Calculated properties

Sc₂O [#141] | PBEsol | E_form -2.09 eV/atom
Ba2YAg5Se6 [C2/m] | r2SCAN | bulk modulus B 50 GPa
dolomite-type SrSn(BO₃)₂(101̄4) slab | r2SCAN | ionization potential 6.36 eV
β-B₂O₃(310) slab | r2SCAN | surface formation energy 0.82 J m-2 [measured: B2O3 (phase not stated): mean surface energy 0.096 J/m² (solid)]